H2O impurity (one molecule, intact or as two OH) in amorphous 3:2:1 In-Ga-Zn oxide, at a site beside a void where it rests at charge 0 as two hydroxyls, with O bonded to Zn at 2.08 Å, In at 2.13 Å, In at 2.25 Å, and O bonded to In at 2.13 Å, In at 2.46 Å, Fermi level at the conduction band minimum, against water vapour by HISS (remark: a learned potential made the glass; not checked against measurements, and a related check on crystals missed; without dispersion; one site in one model) -> E^f (q = 0) -0.33 eV
Co(CH2CHCH2)(ads) on CoSi(100) with Co/Si termination by r²SCAN+rVV10//rev-vdW-DF2 (remark: the same calculation in rev-vdW-DF2 missed its lab check; the slab's lower magnetic state isn't used) -> formation energy relative to Co(s), CH4(g) and H2(g) 2.79 eV
COOH adsorbate on Rh(211) by rev-vdW-DF2 (remark: this method missed its lab check) -> formation energy taking H2O(g), CH4(g) and H2(g) as reference states 0.97 eV
CH3CHCHC on the Ru/Si-terminated CsCl-type RuSi(110) surface by rev-vdW-DF2 (remark: this method missed its lab check) -> formation energy (reference species: CH4(g), H2(g)) 3.68 eV
PH adsorbate on Cu(111) by r²SCAN+rVV10//rev-vdW-DF2 (remark: the same calculation in rev-vdW-DF2 missed its lab check) -> formation energy (reference species: PH3(g), H2(g)) -0.88 eV
substitutional F at the O site in a-InGaZnO with In:Ga:Zn = 1:3:2, at an O site originally bonded to Ga at 1.86 Å, Ga at 1.89 Å, In at 2.19 Å, Fermi level at the conduction band minimum, against ½F2 and ½O2 by DD-PBE0 (remark: a learned potential made the glass; not checked against measurements; one site in one model) -> E^f (q = +1) 0.27 eV
NH adsorbate on Ru(0001) by optB88-vdW//rev-vdW-DF2 (remark: the same calculation in rev-vdW-DF2 missed its lab check) -> formation energy (reference species: NH3(g), H2(g)) -0.80 eV
Ta(NH3)I2(ads) on nitrogen-terminated ε-TaN(10-11) by optB88-vdW//rev-vdW-DF2 (remark: the same calculation in rev-vdW-DF2 missed its lab check; some starts fell apart, so it may be short-lived) -> reaction energy to form it from solid tantalum and gaseous HI, NH3 and H2 -5.46 eV
adsorbed Ir(CO)2 on the Si-terminated (011) facet of IrSi (axes chosen so that b < a < c) by rev-vdW-DF2 (remark: this method missed its lab check) -> reaction energy to form it from solid iridium and gaseous CH4, H2O and H2 2.20 eV
an O vacancy near the interface of SiO2 on the polar faces of GaN, 4.8 Å into the amorphous SiO2 from interface 2, the N face, (000-1), of GaN against SiO2, at a site bonded to 2 Si, Fermi level at the VBM of GaN, against O2 molecules by hybrid DFT (HSE06) (remark: one site in one model; not checked against measurements) -> defect formation energy E_f for q = +1 4.43 eV, defect formation energy E_f for q = 0 5.37 eV
CNHC adsorbed on Ni(111) by optB88-vdW//rev-vdW-DF2 (remark: the same calculation in rev-vdW-DF2 missed its lab check) -> formation energy taking CH4(g), NH3(g) and H2(g) as reference states 4.22 eV
substitutional chlorine impurity (Cl_O) in an amorphous oxide of In and Ga in the atomic ratio 1:1, at an O site originally bonded to Ga at 1.83 Å, In at 2.09 Å, In at 2.10 Å, Fermi level at the conduction band minimum, against ½Cl2 and ½O2 by hybrid DFT (HSE06) (remark: a learned potential made the glass; not checked against measurements; one site in one model; the ion has left its site, so it's more like an interstitial near a neutral vacancy) -> E^f (q = -1) 3.00 eV